Task: estimate the LAK on r²SCAN geometries result for an O atom (bonded to 2 Ga and 1 Zn; 3.30 Å from the defect) at interstitial H (charge +1; as a hydroxyl; nearest metals Zn at 2.4 Å, Zn at 2.5 Å, In at 2.6 Å, Ga at 2.9 Å and In at 3.0 Å) in InGaZnO₄ quenched into the amorphous state at 3 K ps⁻¹ (remark: such values missed their lab check; a learned potential made the glass; includes a lasting rearrangement of the glass).
Answer: NQCC C_Q for ¹⁷O 4.81 MHz

Q: What does optB88-vdW//r²SCAN+rVV10 give for the reaction N-H* + Ti(NMe2)4 → N-Ti(NMe2)3* + HNMe2 (Ti(NMe2)4 = tetrakis(dimethylamido)titanium) at a full inhibitor layer of acetic acid (bound by AcOH + NH2* → C2H3O2* + NH3; 4.3 per nm²) on a-Si₃N₄ slab terminated by NH₂ (4.3 nm⁻²) and NH (4.3 nm⁻²) (cell footprint 1.16 nm²) (remark: not checked against measurements; its edge-sharing tetrahedra may be unusually reactive; one patch of a glass that a learned potential made; the slab has a lower form)?
A: The ΔE‡ relative to the separated reactants is 0.45 eV, the activation barrier from the adsorbed state is 1.57 eV, the transition-state energy difference between the inhibited and uninhibited surfaces (inhibited − uninhibited, each at its best site) is 1.04 eV, the E(adsorbed products) − E(separated reactants) is 0.39 eV and the overall reaction energy, separated reactants to separated products is 0.25 eV.

Task: estimate the r²SCAN-D4//PBE0-D3(BJ) result for the gas-phase reaction SnH3(NEt2) → SnH4 + EtN=CHMe (remark: not checked against measurements).
Answer: 298 K reaction enthalpy 56.0 kJ/mol

Q: What does r²SCAN+rVV10//rev-vdW-DF2 give for the reaction Ru(C6H6)(chd)* → Ru(cyclo[CH2CHCHCHCHCH])(C6H6)* + H* on Ru(0001) precovered with 7.5 H per nm² (1.59 nm² cell, chd: 1,3-cyclohexadiene) (remark: the same calculation in rev-vdW-DF2 missed its lab check on clean surfaces' barriers; any barrier to entering the layer is left out)?
A: The transition-state energy relative to the gas-phase reactant is -0.63 eV.

Q: What does PBE0-D3(BJ)//ωB97X-D3(BJ) give for gaseous NiCp(allyl) (name: (allyl)(cyclopentadienyl)nickel) (remark: not checked against measurements)?
A: The AIE (cation rearranges) is 6.78 eV and the adiabatic electron affinity is 0.43 eV.

Task: estimate the scalar-relativistic CCSD(T) result for a free pair of neutral zinc and technetium atoms (head-on impact, CM-frame energies, lowest electronic state obtained) (remark: not checked against measurements).
Answer: minimum approach distance at an energy of 1000 eV 0.610 Å and minimum approach distance at an energy of 3000 eV 0.4357 Å

Q: What does ωB97X-D3(BJ) give for gaseous WF (name: tungsten monofluoride)?
A: The distance between the tungsten and fluorine atoms is 1.899 Å.

Task: estimate the DFT (PBEsol) result for polar Pca2₁ Hf₀.₅Zr₀.₅O₂ containing Gd on 6.25% of cation sites together with compensating O-site vacancies on 1.56% of O sites ((111) film, equibiaxial strain -1%, one SQS realization, cell contents Hf₁₅Zr₁₅Gd₂O₆₃) (remark: not checked against measurements).
Answer: direction-averaged clamped-strain static permittivity 23.7, out-of-plane static relative permittivity of the film, strain-clamped 24.1, mean electronic dielectric constant 5.26, ε11^S (static, a = long axis) 20.7, κ along b (static, fixed strain) 25.4 and static relative permittivity εr along the polar c-axis at constant strain 25.2

Task: estimate the r²SCAN+rVV10 result for ilmenite-type KTaO3 (stress-free) (remark: not checked against measurements; the ilmenite-type cell's phonons weren't tested).
Answer: energy relative to perovskite 371.9 meV per formula unit

Q: What does DFT (PBEsol) give for Ca5Pt3 (I4/mcm) (r2SCAN structure)?
A: The product of bulk resistivity and electron mean free path for current along a, with constant mean free path is 37.8 ×10⁻¹⁶ Ω m², the ρ₀λ product along c (constant mean free path approximation) is 28.2 ×10⁻¹⁶ Ω m² and the ρλ (constant λ, from direction-averaged σ) is 34.0 ×10⁻¹⁶ Ω m².

Task: estimate the rev-vdW-DF2 result for the reaction CH3C(O)2CHC(CH3)O* → CH3C(CH)O* + CH3C(O)O* on Rh(111).
Answer: r‡(C–C), breaking bond 1.94 Å, ν‡ (magnitude of the imaginary frequency, fixed slab) 458 cm^-1, transition-state net Bader charge of the adsorbate -0.98 e and ZPE correction to the forward barrier -0.03 eV

Q: What does r²SCAN+rVV10//rev-vdW-DF2 give for the reaction SiH3N(C(CH3)(NCH3))(CH3)* → Me-amd* + SiH3* on Sc/Si-terminated ScSi(010) (axes c < a < b) (Me-amd: N,N'-dimethylacetamidinate) (remark: the same calculation in rev-vdW-DF2 missed its lab check; it probably has a faster way to split)?
A: The forward activation barrier from the adsorbed reactant is 0.21 eV and the transition-state energy relative to the gas-phase reactant is -2.28 eV.

Task: estimate the CCSD(T)//ωB97X-D3(BJ) result for the gas-phase dissociative ionization e⁻ + ZnEtCl → ZnEt + Cl⁺ + 2 e⁻ (remark: not checked against measurements).
Answer: thermodynamic threshold (T = 0 K) 17.60 eV

Q: What does r²SCAN+rVV10 give for the reaction Zr* + 4 F* + 3 C2H6(g) → Zr vacancy + ZrF(C2H5)3(g) + 3 HF(g) at a top Zr atom (originally bonded to already come out onto the surface, 6.4 Å from its site, and has 6 F) on fluorinated m-ZrO₂(1̄11), F areal density 18.0 × 10¹⁴ cm⁻² (rebuilt surface structure, A_cell = 1.33 nm²) (remark: this method missed its lab check on which materials etch; the surface has many rebuilt forms, and lower ones may exist; the surface is metastable, as it has a lower form)?
A: The ΔE_rxn per atom removed (overall reaction) is 10.13 eV.

Task: estimate the DFT (r2SCAN) result for a stack of monoclinic ZrO2(010) between TiN(001) electrodes with 5.5 more O per nm² (interface-1) (remark: one small model of the interface).
Answer: area-normalized count of Ti–O bonds linking electrode and oxide 15.7 per nm² and average length of interfacial Ti-O bonds between electrode and oxide 1.95 Å

Q: What does r²SCAN+rVV10 give for the reaction Si(nBu)(OH)3 → C4H11O3Si* + H* (by C-H scission; Si(nBu)(OH)3 = butyltrihydroxysilane) on bare Cu(111) (0.88 nm² cell) (remark: this method missed its lab check on barriers; crowded by its periodic images)?
A: The activation barrier from the adsorbed state is 1.43 eV and the ΔE‡ relative to the separated reactants is 0.31 eV.

Q: What does DFT (r2SCAN) give for oxygen-vacancy–fluorine complex near the interface of an amorphous Al₂O₃ film on amorphous InGaZnO₄ (d_int = 2.4 Å (in a-InGaZnO₄, from interface #1)) (remark: one site in one model; not checked against measurements)?
A: The detachment energy of fluorine as a free atom, with the charge state staying at +1 is 6.18 eV.

Task: estimate the hybrid DFT (HSE06) result for the fluorine–nitrogen complex (Fᵢ–N(O)) in α-quartz SiO₂ (#154) (charge +1, spin 1/2, about C1 symmetry, nucleus: O with 2 Si at 1.58 to 1.64 Å, 2.68 Å from the atom with the most spin).
Answer: isotropic ¹⁷O hyperfine constant A_iso -2.43 MHz, ¹⁷O dipolar hyperfine coupling T (A∥ = a_iso + 2T) -3.99 MHz, ¹⁷O quadrupolar coupling constant CQ -5.53 MHz, ηQ 0.22, Voronoi spin population of the atom 0.020 electrons and PAW-sphere p spin population of the atom 0.018 electrons

Q: What does DD-PBE0 give for interstitial H in amorphous In-Zn oxide (In:Zn = 5:1) (remark: a learned potential made the glass; the activation energy is too high, to judge by measurements)?
A: The sample-to-sample σ of the long-range Em referenced to the deepest site, q = +1 is 0.14 eV.

Task: estimate the r²SCAN ΔSCF result for the sulfur–gallium complex (S(Si)–Ga(Si)) in c-Si (charge +1, atom: S with 3 Si at 2.36 Å and 1 Ga at 2.64 Å, part of the defect) (remark: such values missed their lab check, which had only other elements; one k-point can split like atoms by about 0.3 eV; less sure, as charge may have moved towards the hole).
Answer: S 2p BE shift referenced to the sulfur-on-silicon defect with charge 0 0.88 eV and final-state contribution to the S 2p core-level shift relative to S on the Si site in charge state 0 0.24 eV

Q: What does rev-vdW-DF2 give for CHC(C)O* + O* -> CC(C)O* + OH* on Mo (321) (remark: not checked against measurements)?
A: The reaction energy E_rxn, non-interacting separate adsorbates is 0.76 eV.

Task: estimate the DFT (r2SCAN) result for an O atom (bonded to 1 In, 1 Ga and 2 Zn; 3.24 Å from the defect) at interstitial H (charge -1; as a hydroxyl; nearest metals Zn at 2.5 Å, Ga at 2.5 Å, In at 2.7 Å, Ga at 2.8 Å and Ga at 2.8 Å) in In-Ga-Zn oxide (amorphous, 2:2:1 metal atomic ratio) (remark: not checked against measurements; a learned potential made the glass; metals trap two of the electrons, and in HSE06 such forms are almost never as stable as charge +1; without the cell's charged background, about 0.2 eV higher per unit of positive charge; with the core hole its sign may differ).
Answer: initial-state O 1s core-level binding energy shift relative to the O average in the defect-free film 0.01 eV and change in the atom's initial-state O 1s binding energy on introducing the defect -0.09 eV

Q: What does DFT (r2SCAN) give for heavily doped InP (F-43m) with 3.7% substitution of In by Be ([Be] = 7.3×10²⁰ cm⁻³) (periodically arranged neutral impurities, cell dimensions from r2SCAN+rVV10 for the undoped crystal, no spin-orbit interaction) (remark: not checked against measurements)?
A: The Fermi energy below the valence band edge for jellium doping of the pure host to the same hole density is 0.195 eV.

Task: estimate the optB88-vdW//rev-vdW-DF2 result for CH₃I* dissociation to CH₃* + I* over ε-TaN(101̄1) with N termination (remark: not checked against measurements).
Answer: reaction energy E_rxn, non-interacting separate adsorbates -2.20 eV